DFT results

In the lab, unstrained ZnTe (cubic, F-43m) shows a band gap of 2.26 eV (300 K).
Q: What does HSE06@PBE give for zinc telluride (ZnTe) [P6₃mc, hexagonal] (-0.75% uniaxial strain parallel to [112̄0])?
A: The calculated Eg is 2.24 eV.

Task: estimate the GGA-PBEsol result for Li₇TiO₆ [R3, rhombohedral].
Answer: calculated Eg 0.00 eV